Computed values

formula, symmetry, case, theory, remark, result
otherwise H-passivated 4H-SiC (11-20) surface, -, "reaction GeH4(g) → GeH3* + H* (dissociative adsorption; GeH3 goes to the C atom and H to the Si atom) at two bonded surface atoms (bare Si and bare C), calculated in a cell of 1.07 square nanometers", transition-state theory on RPBE//r²SCAN+rVV10, r2SCAN+rVV10 missed its lab check on barriers, log10 of the barrier-crossing rate in s⁻¹ per vacant site from the gas phase at 1100 °C and 1 Torr 0.7; log10 of the barrier-crossing rate in s⁻¹ per vacant site from the gas phase at 1350 °C and 1 Torr 1.1; log10 of the barrier-crossing rate in s⁻¹ per vacant site from the gas phase at 1600 °C and 1 Torr 1.4
a shorted capacitor of wurtzite Al0.67Sc0.33N (0001) between Mo(110) electrodes, -, "8 cation planes thick, ordered alloy with zigzag chains of the rarer cation, bcc Mo strained to fit the film, abrupt single-domain model, with Ta in place of the metal of the electrode's first plane at its top interface", RPBE on r²SCAN+rVV10 geometries, "not checked against measurements; such voltages were far off in lab checks, mostly with the wrong sign", built-in bias from the top-minus-bottom electron barrier difference at zero electric displacement -0.14 V
bare β-Ga2O3(010), -, "ordered monolayer of the carboxylic acid C5H10O2 (R-COOH → RCOO* + H*, R = butyl, H* on a surface anion), 4.37 molecules per nm², 3 per cell", rev-vdW-DF2, -, number of gauche defects in the chains 0 per cell; number of adsorbate–surface bonds averaged over the molecules 1.67 per molecule; average O(molecule)–Ga(surface) bond distance 2.01 Å
zinc-blende CdS, F-43m, interstitial Pd, HSE06 hybrid DFT, -, "shortest Pd–S separation, defect charge +2 2.34 Å; shortest Pd–S separation, defect charge +1 2.37 Å"